DFT results

Within PBEsol, tetragonal ordered Mg0.2Hg0.8Se0.8Te0.2 (I-4m2) (remark: without LO-TO splitting) is found to have a highest phonon wavenumber at q = 0 (without LO–TO splitting) of 272 cm^-1.

Within PET-OMat-S+D3(BJ) (machine-learned potential), rhombohedral actinium rhodium hydride AcRhH6 (R-3m) ((0001) plane strained biaxially by -3%, remaining dimensions unchanged) (remark: without LO-TO splitting) is found to have a highest phonon wavenumber at q = 0 (without LO–TO splitting) of 1975 cm^-1.

Within PBEsol, hexagonal hafnium sulfide Hf2S (P6_3/mmc) (uniaxially strained by -1.2% along [11-20]) (remark: without LO-TO splitting) is found to have a highest phonon wavenumber at q = 0 (without LO–TO splitting) of 326 cm^-1.

Within r2SCAN, rhombohedral ordered Cd0.5Hg0.25Zn0.25S (R3m) (uniaxially strained by +2% along [1-100]) (remark: without LO-TO splitting) is found to have a highest phonon wavenumber at q = 0 (without LO–TO splitting) of 321 cm^-1.

tetragonal zirconium palladium antimonide Zr2PdSb3 (P-4m2) was studied in PBEsol (remark: without LO-TO splitting), where its highest phonon wavenumber at q = 0 (without LO–TO splitting) equals 197 cm^-1.

Within PBEsol, tetragonal gold copper tin antimonide Au2Cu2SnSb (I4mm) (biaxially strained by +1% in the (001) plane) (remark: without LO-TO splitting) is found to have a highest phonon wavenumber at q = 0 (without LO–TO splitting) of 186 cm^-1.

Within r2SCAN, rhombohedral calcium copper aluminum germanide CaCuAl4Ge2 (R-3m) (in the CaAuAl4Ge2 lattice) (remark: without LO-TO splitting) is found to have a highest phonon wavenumber at q = 0 (without LO–TO splitting) of 298 cm^-1.

Within HSE06, cubic Ba2InO6P (Fm-3m) (biaxially strained by +1.5% in the (001) plane) (remark: without LO-TO splitting) is found to have a highest phonon wavenumber at q = 0 (without LO–TO splitting) of 755 cm^-1.